At the SevenNet-0 (machine-learned potential) level, IrPt2Pd2Ni3Si4 (space group #6) shows a Voigt–Reuss–Hill shear modulus of 27.16 GPa, a Young's modulus (Voigt–Reuss–Hill average) of 77.83 GPa, a largest normal-mode wavenumber at the simulation cell's Brillouin-zone center of 417.2 cm-1 and a ΔH_mix relative to Pt3Pd2Ni3Si4 (Pm) and Ir3Pd2Ni3Si4 (Pm) of -8.117 meV/atom.
According to PBE, Pb2TeS (space group #123) has a Voigt–Reuss–Hill shear modulus of 25.37 GPa, a Young's modulus (Voigt–Reuss–Hill average) of 63.81 GPa, a ΔH_mix relative to PbS (Fm-3m) and PbTe (Fm-3m) of 83.52 meV/atom, a VRH Poisson's ratio of 0.258, a speed of sound (longitudinal, polycrystalline) of 3.212 km/s and a transverse sound velocity vt of the polycrystalline aggregate of 1.835 km/s.
According to r2SCAN, In2AlGaP3As (space group #8) has a Voigt–Reuss–Hill shear modulus of 40.84 GPa, a Young's modulus (Voigt–Reuss–Hill average) of 103.6 GPa, a ΔH_mix relative to In2Ga2P3As (Cmm2) and In2Al2P3As (Cmm2) of 0.988 meV/atom, a VRH Poisson's ratio of 0.268, an empirical Vickers hardness estimate of 6.166 GPa and a speed of sound (longitudinal, polycrystalline) of 5.442 km/s.
At the rVV10 level, PtOSe (space group #156) shows a Voigt–Reuss–Hill shear modulus of 43.11 GPa, a Young's modulus (Voigt–Reuss–Hill average) of 110.9 GPa, a c11 of 211.6 GPa, a c12 of 74.34 GPa, a c13 of 51.70 GPa and a c33 of 85.86 GPa.
At the LDA level, the cadmium mercury telluride CdHgTe2 (space group #115) (remark: doubtful) shows a Voigt–Reuss–Hill shear modulus of 12.18 GPa, a Young's modulus (Voigt–Reuss–Hill average) of 33.65 GPa, a VRH Poisson's ratio of 0.381, a speed of sound (longitudinal, polycrystalline) of 2.975 km/s, a transverse sound velocity vt of the polycrystalline aggregate of 1.304 km/s and a Debye temperature (elastic) of 136.8 K.
According to PET-OMat-S (machine-learned potential), Co2PtPd (space group Pmmm) has a Voigt–Reuss–Hill shear modulus of 88.77 GPa, a Young's modulus (Voigt–Reuss–Hill average) of 222.2 GPa, a VRH Poisson's ratio of 0.252, a speed of sound (longitudinal, polycrystalline) of 4.532 km/s, a transverse sound velocity vt of the polycrystalline aggregate of 2.611 km/s and a Debye temperature (elastic) of 363.7 K.
According to SevenNet-l3i5 (machine-learned potential), the platinum palladium silicide PtPdSi (space group #12) (remark: doubtful) has a Voigt–Reuss–Hill shear modulus of 32.48 GPa, a Young's modulus (Voigt–Reuss–Hill average) of 92.20 GPa, a VRH Poisson's ratio of 0.419, a speed of sound (longitudinal, polycrystalline) of 4.493 km/s, a transverse sound velocity vt of the polycrystalline aggregate of 1.675 km/s and a Debye temperature (elastic) of 225.7 K.
According to PET-OMAD-S (machine-learned potential), intermetallic Ag3Cu3Sn2 (space group #6) has a Voigt–Reuss–Hill shear modulus of 28.59 GPa and a Young's modulus (Voigt–Reuss–Hill average) of 78.33 GPa.
According to MACE-MPA-0 (machine-learned potential), Na3TaNb2O9 (space group P-3m1) has a Voigt–Reuss–Hill shear modulus of 97.68 GPa, a Young's modulus (Voigt–Reuss–Hill average) of 248.2 GPa and a largest normal-mode wavenumber at the simulation cell's Brillouin-zone center of 918.3 cm-1.
According to EAM (force field), intermetallic Al3FeCo2Ni2 (space group #107) has a Voigt–Reuss–Hill shear modulus of 47.74 GPa, a Young's modulus (Voigt–Reuss–Hill average) of 126.1 GPa, a largest normal-mode wavenumber at the simulation cell's Brillouin-zone center of 353.1 cm-1, a ΔH_mix relative to Fe2CoNi (P4/mmm) and Al2CoNi (P4/mmm) of -68.21 meV/atom, a VRH Poisson's ratio of 0.320 and a speed of sound (longitudinal, polycrystalline) of 5.448 km/s.
At the PET-OMat-S (machine-learned potential) level, W3MoGe2Si6 (space group Imm2) shows a Voigt–Reuss–Hill shear modulus of 147.9 GPa, a Young's modulus (Voigt–Reuss–Hill average) of 356.1 GPa and a VRH Poisson's ratio of 0.203.
At the PET-OMAD-S (machine-learned potential) level, the scandium indium nitride Sc3In2N5 (space group #12) shows a Voigt–Reuss–Hill shear modulus of 112.0 GPa, a Young's modulus (Voigt–Reuss–Hill average) of 279.4 GPa, a VRH Poisson's ratio of 0.247, a speed of sound (longitudinal, polycrystalline) of 7.358 km/s, a transverse sound velocity vt of the polycrystalline aggregate of 4.262 km/s and a Debye temperature (elastic) of 620.3 K.
At the PET-OMat-S (machine-learned potential) level, intermetallic Co3Re (space group #44) shows a Voigt–Reuss–Hill shear modulus of 111.4 GPa, a Young's modulus (Voigt–Reuss–Hill average) of 289.2 GPa, a largest normal-mode wavenumber at the simulation cell's Brillouin-zone center of 274.2 cm-1, a VRH Poisson's ratio of 0.298, a speed of sound (longitudinal, polycrystalline) of 5.477 km/s and a transverse sound velocity vt of the polycrystalline aggregate of 2.938 km/s.
According to PET-MAD-S 1.6 (machine-learned potential), Zr3SnGeC3 (space group #160) has a Voigt–Reuss–Hill shear modulus of 41.17 GPa, a Young's modulus (Voigt–Reuss–Hill average) of 107.9 GPa and a largest normal-mode wavenumber at the simulation cell's Brillouin-zone center of 585.3 cm-1.
According to PET-OMAD-S (machine-learned potential), the hafnium zirconium nitride HfZr3N4 (space group #187) has a Voigt–Reuss–Hill shear modulus of 146.7 GPa, a Young's modulus (Voigt–Reuss–Hill average) of 362.9 GPa, a c11 of 433.0 GPa, a c12 of 145.9 GPa, a c13 of 115.3 GPa and a c33 of 453.1 GPa.
At the PET-OMat-S (machine-learned potential) level, TaTi3Ge2Si6 (space group #5) shows a Voigt–Reuss–Hill shear modulus of 103.2 GPa, a Young's modulus (Voigt–Reuss–Hill average) of 248.8 GPa, a largest normal-mode wavenumber at the simulation cell's Brillouin-zone center of 390.4 cm-1 and a ΔH_mix relative to Ti2GeSi3 (C2) and Ta2GeSi3 (C2) of -5.151 meV/atom.